Crystal; Space group; System; Method; Remark; Result
aqueous cleavage of the Ga-O bond of Ga(OH)2(H2O)-OSn(OH)3 (a cluster model of an oxide of In, Ga, Zn or Sn, such as IGZO or ITO) by acid hydrolysis with H3O⁺; -; 1 M etchant, +3 explicit H2O, hydrolytic cleavage; ωB97M-V/SMD//B3LYP-D4; "this method missed its lab check; includes the metal's uptake of water; the metal may hold too few waters; forms with a further bridge, which can be much lower, were left out"; "ΔE_el(separated reactants → reactant complex) -154.1 kJ mol⁻¹; electronic energy of the Ga–O bond-breaking TS with respect to the isolated reactants -105.1 kJ mol⁻¹; electronic energy of the post-reactive complex measured from the reactants at infinite separation -124.8 kJ mol⁻¹"
monoclinic ZrO2; P2_1/c; Ce_{Zr}; r2SCAN with HSE06 band edges; not checked against measurements; "zero-phonon transition energy for hole capture by the q = -1 defect 3.77 eV; reorganization energy for hole capture by the q = -1 defect 0.82 eV; avg. phonon energy (h⁺ capture at q = -1) 78 meV; Huang–Rhys factor S (lower bound, hole capture, q = -1) 10.5; ΔE_b (classical, nonradiative hole capture, q = -1) 2.66 eV; full width at half maximum of the emission band at 300 K for hole capture at charge -1 0.62 eV"
a-In–Ga–Zn–O with cation ratio In:Ga:Zn = 1:1:2; -; "O atom (neighbours Zn at 1.92 Å (which has 4 O), In at 2.13 Å (5 O), Ga at 2.16 Å (4 O), In at 2.21 Å (6 O); 2.45 Å from the defect) at an O vacancy (charge 0; the missing O was bonded to 2 Ga and 1 Zn; nearest metals Ga at 1.6 Å, Ga at 1.6 Å, Zn at 2.4 Å, Zn at 3.2 Å and Zn at 3.6 Å), broadened by 1 eV, energy scale aligned to the experimental peak of ZnO"; LAK with a full core hole on r2SCAN geometries; "not checked against measurements; a learned potential made the glass"; "O K-edge XAS peak cross-section (1st of 2 peaks) 1.36 Mb; O K-edge XANES peak height (absolute cross section, 2nd of 2 peaks) 0.69 Mb"
hydroxylated (-111) face of monoclinic-phase HfO2 bearing 2.3 terminal and 2.3 bridging OH groups per square nanometer; -; "O atom (bonded to H and C, and to Hf of the surface; donating an H bond to O) of intact adsorbed acetylacetone (enol), adsorbed at an areal density of 0.76/nm²"; r2SCAN on r2SCAN+rVV10 geometries; "at best metastable, as a reacted form is lower; a bond of the surface opens"; "Q_Bader of O (ground state) -1.25 e; final-state partial charge on O from Bader analysis, including the charge of the core hole -0.80 e; screening electrons gained by the adsorbate with the core hole (Bader count, which overstates charge transfer) 0.26"
•SiO_3 dangling-bond defect in the near-interface region of a nitrided SiO2/Si(001) stack; -; a-SiO2 side of interface 1, d = 5.9 Å; HSE06; "one site in one model; this method missed its lab check"; configuration coordinate displacement ΔQ for the +1/0 transition 2.9 amu^½ Å
adsorbate-free Mo(110); -; "N atom (bonded to 2 C and Ti, and to Mo of the surface; one of 3 alike) of intact adsorbed Ti(NMe2)4, adsorbed at an areal density of 0.89/nm²"; RPBE ΔSCF on r2SCAN+rVV10 geometries; its lab check passed, but had no case like this; N 1s binding energy (referenced to the Fermi level, calibrated to one measured line) 398.64 eV
Σ7 (21-30)[0001] symmetric tilt grain boundary in hcp Ti; -; -; r2SCAN; not checked against measurements; W_sep (perfect crystal, cleaved on the boundary planes) 4.10 J m⁻²
Si(001)-(2×1):H surface, apart from the reacting sites; -; reaction H2O(g) → OH* + H* (dissociative adsorption) at the two atoms of one dimer (bare Ge and bare Ge), cell cross-section 2.36 nm² parallel to the surface; r2SCAN+rVV10; -; "zero-point vibrational contribution to the activation energy out of the adsorbed precursor state -0.16 eV; ZPE(TS) − ZPE(separated reactants) -0.07 eV; zero-point energy correction to the adsorption energy before reaction 0.09 eV; zero-point energy correction to the reaction energy from the separated reactants to the product -0.01 eV"
amorphous TiO2 surface with an OH density of 4.1 nm⁻²; -; "reaction O-H* + Ru(tmm)(CO)3 → O-Ru(CO)3(tmm·H)* (Ru(tmm)(CO)3 = tricarbonyl(trimethylenemethane)ruthenium) at a full inhibitor layer of aniline (bound by aniline + OH* → C6H6N* + H2O; 2.7 per nm²), less one molecule per cell,, 1.46 nm² surface unit cell, gas-phase pressure of 10 Pa"; transition-state theory on rev-vdW-DF2//r2SCAN+rVV10; "not checked against measurements; an unconfirmed saddle; one patch of a glass that a learned potential made; the product can fall back, so it assumes a further step that takes 1 s; with estimated vibrations"; "log10 of the site-normalized net reaction rate in s⁻¹ at 150 °C, with competing channels neglected -6.6; log10 of the site-normalized net reaction rate in s⁻¹ at 250 °C, with competing channels neglected -7.9; log10 of the site-normalized net reaction rate in s⁻¹ at 350 °C, with competing channels neglected -8.9"
gas-phase dissociation CF2ClCF2Cl⁺ (much stretched) → CF2ClCF2 + Cl⁺; -; parent molecule: 1,2-dichlorotetrafluoroethane; ωB97M-V//ωB97X-D3(BJ); "not checked against measurements; DFT may falsely share the charge between the ion's pieces"; dissociation energy D_0 5.17 eV
an isolated pair of neutral Cs and Hg atoms; -; lowest electronic state found, relative to the separate atoms; scalar-relativistic MP2; not checked against measurements; "energy relative to the separated atoms at R = 2.8 Å 0.975 eV; energy relative to the separated atoms at R = 3 Å 0.510 eV; energy relative to the separated atoms at R = 3.25 Å 0.196 eV; energy relative to the separated atoms at R = 3.5 Å 0.046 eV; energy relative to the separated atoms at R = 3.75 Å -0.020 eV"
amorphous Si3N4 with 4.3 NH2 and 4.3 NH per nm², carrying the product of Mo(CO)6 → Mo(CO)5* + CO; -; reaction Mo(CO)5* + H2 → Mo(CO)4(H2)* + CO, cell footprint 1.16 nm²; ωB97M-V//r2SCAN+rVV10; "not checked against measurements; its edge-sharing tetrahedra may be unusually reactive; one patch of a glass that a learned potential made; the slab has a lower form"; "ΔE_rxn (separated reactants → adsorbed products) 0.57 eV; energy of the separated products relative to the separated reactants 0.81 eV; product desorption energy 0.24 eV"
fluorinated β-Ga2O3(010) with 11.6 F/nm²; -; top Ga atom (originally bonded to 3 F and 2 O) carrying 1 I (the surface has 1 F fewer), simulation cell with a 1.37 nm² cross-section parallel to the surface; r2SCAN+rVV10; the surface is metastable, as it has a lower form; "Ga Bader charge 1.89 e; outward relaxation of the Ga atom 0.06 Å; shortest surface bond of the Ga atom 1.84 Å; residual coordination number of the Ga atom to the surface 4"
reaction AlH(iPr-amd)* → Al(iPr-amd)* + H* on Co(0001); -; iPr-amd: N,N'-diisopropylacetamidinate; harmonic transition-state theory on rev-vdW-DF2; this method missed its lab check on barriers; "log10(k_f/s⁻¹) at 200 °C 11.1; log10(k_f/s⁻¹) at 300 °C 11.4; log10(k_f/s⁻¹) at 400 °C 11.6; log10 of the reverse rate coefficient in s⁻¹ per surface site at 300 °C, for unit coverages of the reacting species -1.5"
aqueous-phase scission of the silicon–oxygen bond in Si(OSiH3)2F-OSiH3 (a molecular model for SiO2) by the H2F3⁻ ion; -; 3 additional explicit water molecules, 1 M etchant, associative mechanism; PBE0-D3(BJ)/SMD//B3LYP-D4; "this method missed its lab check; the change with temperature is unreliable"; log10(k_Eyring/s⁻¹) per bond at 80 °C with 1 mol/L etchant 3.2
clean ruthenium (0001) surface; -; "reaction Ru(cymene)(chd) → C16H21Ru* + H* (by C-H scission; Ru(cymene)(chd) = (1,3-cyclohexadiene)(p-cymene)ruthenium) at a full inhibitor layer of bis(dimethylamino)dimethylsilane (bound by SiMe2(NMe2)2 → SiC6H17N2* + ½ H2; 1.9 per nm²), 1.57 nm² surface unit cell, gas-phase pressure of 10 Pa"; transition-state theory on r2SCAN+rVV10; "not checked against measurements; an unconfirmed saddle; the inhibitors move aside, over an unknown barrier; with estimated vibrations"; "Arrhenius activation energy of the reaction from the adsorbed state at 250 °C 1.76 eV; log10 of the prefactor of the reaction from the adsorbed state in s⁻¹ at 250 °C 12.3; lg(k/s⁻¹) for the reaction starting from the adsorbed state, 250 °C -4.6; log10 of the backward rate constant (s⁻¹) at 250 °C 6.0; log10 of the reaction probability at 250 °C -17.1"
gaseous SnMe(NH2)2; -; name: diamido(methyl)tin; ωB97X-D3(BJ); -; max Hirshfeld ρ_spin (one NH2 ligand) 0.15
RhSi; Pnma; one H atom captured by the Si monovacancy, H coordination: 3 Rh, incl. E_f(V_Si) vs. elemental Si, H source: H2 gas; RPBE on rescaled r2SCAN geometries; not checked against measurements; "solution energy without ZPE correction 2.55 eV; solution energy including r2SCAN zero-point energy 2.58 eV"
Br-covered Cu(110) at a coverage of 11.2 Br atoms/nm², starting from the clean surface; -; removal of one surface atom as Cu(g), simulation cell with a 0.72 nm² cross-section parallel to the surface; r2SCAN+rVV10; "not checked against measurements; a rebuilt layer, which a real surface needn't reach; an upper bound"; removal energy at the easiest site found, with any ligands taken from the surface 4.30 eV
Sn on Mo's site in free-standing monolayer 2H-MoSe2; -; -; r2SCAN+rVV10; such values missed their lab check; "ε(+1/0) − E_v 0.17 eV; E_c − ε(+1/0) 1.40 eV; Fermi-level position of the +1/0 charge-state transition, with the vacuum level as zero -5.41 eV; ε(0/−1) − E_v 0.90 eV; E_c − ε(0/−1) 0.67 eV; Fermi-level position of the 0/-1 charge-state transition, with the vacuum level as zero -4.68 eV"
MgCp2 adsorbed on bare α-quartz SiO2(0001), closed by siloxane bridges; -; coverage 0.70 per nm², intact; r2SCAN+rVV10; not checked against measurements; adsorption energy (negative if bound) -0.44 eV
Mo(CO)6 on clean RuAl(110); -; molecularly adsorbed at 1.00 per nm²; r2SCAN+rVV10; at best metastable, as a reacted form is lower in r2SCAN+rVV10; "shortest bond from adsorbate Mo to surface Al 2.83 Å; shortest bond from adsorbate C to surface Ru 1.93 Å; shortest bond from adsorbate C to surface Al 2.26 Å; shortest bond from adsorbate O to surface Ru 2.17 Å; largest adsorption-induced change in Mo-C bond length 0.335 Å; largest adsorption-induced change in C-O bond length 0.098 Å"
the gas-phase dissociation Fe(C4H6)(CO)2 → Fe(C4H6)(CO) + CO; -; ligand: butadiene; r2SCAN-D4//ωB97X-D3(BJ); "not checked against measurements; a ground state's spin is unsure"; BDE at 0 K 1.55 eV
gaseous BaMe; -; name: methylbarium; ωB97M-V without VV10//ωB97X-D3(BJ); not checked against measurements; static isotropic electronic polarizability α_iso 41.0 Å³